Computed values

stannite-type Cu2ZnSiS4 by HSE06 => net magnetic moment μ 0.00 μ_B/atom
Y2WO6 (P212121) by r2SCAN => net magnetic moment μ 0.00 μ_B/atom
w-BAs by r²SCAN+rVV10 => net magnetic moment μ 0.00 μ_B/atom
CsTi4Ge4Te4 (Cmmm) by r2SCAN => net magnetic moment μ 0.00 μ_B/atom